DFT results

* Hf2CuZn3 (space group Fmmm, No. 69): r2SCAN CIELAB lightness L* 76, a* (CIELAB colour) 2, b* 10, colour coordinate C* (CIELAB) 10
* La2Ga2Al5 (space group P4/mmm, No. 123): r2SCAN CIELAB lightness L* 85, a* (CIELAB colour) -2, b* -1, colour coordinate C* (CIELAB) 2
* Zr3AuN (space group Pm-3m, No. 221): r2SCAN CIELAB lightness L* 78, a* (CIELAB colour) -1, b* -3, colour coordinate C* (CIELAB) 4
* TlMn3S6 (space group P-3m1, No. 164): r2SCAN+rVV10 CIELAB lightness L* 70, a* (CIELAB colour) 4, b* 1, colour coordinate C* (CIELAB) 4
* ScZr2Zn (space group I4/mmm, No. 139): r2SCAN CIELAB lightness L* 77, a* (CIELAB colour) 3, b* 1, colour coordinate C* (CIELAB) 3
* Mg2Ag2Bi (space group P4/mbm): r2SCAN CIELAB lightness L* 91, a* (CIELAB colour) -2, b* 2, colour coordinate C* (CIELAB) 2
* Sr3Ni4Si4 (space group Immm): r2SCAN CIELAB lightness L* 78, a* (CIELAB colour) 1, b* 7, colour coordinate C* (CIELAB) 7
* La2Al3Si (space group Pmm2, No. 25): r2SCAN CIELAB lightness L* 74, a* (CIELAB colour) 4, b* 2, colour coordinate C* (CIELAB) 4
* Ta4GeC2As (space group P-6m2, No. 187): r2SCAN CIELAB lightness L* 78, a* (CIELAB colour) 6, b* 5, colour coordinate C* (CIELAB) 7
* BaAu11Al (space group C2/m, No. 12): r2SCAN CIELAB lightness L* 83, a* (CIELAB colour) 1, b* 11, colour coordinate C* (CIELAB) 11
* Zr3CdH (space group Pm-3m): r2SCAN CIELAB lightness L* 77, a* (CIELAB colour) 7, b* 9, colour coordinate C* (CIELAB) 11
* MgAg9Al2 (space group P4/mmm): r2SCAN CIELAB lightness L* 89, a* (CIELAB colour) -1, b* 16, colour coordinate C* (CIELAB) 16
* SrZnGa3 (space group I4mm, No. 107): r2SCAN CIELAB lightness L* 81, a* (CIELAB colour) 2, b* 4, colour coordinate C* (CIELAB) 4
* Pd3ScS4 (space group Pm-3n, No. 223): r2SCAN CIELAB lightness L* 72, a* (CIELAB colour) -2, b* -5, colour coordinate C* (CIELAB) 5
* Sr2PtCu (space group Amm2): r2SCAN CIELAB lightness L* 73, a* (CIELAB colour) 0.00, b* 5, colour coordinate C* (CIELAB) 5
* NbCo4Ag (space group F-43m, No. 216): r2SCAN CIELAB lightness L* 80, a* (CIELAB colour) 4, b* -1, colour coordinate C* (CIELAB) 4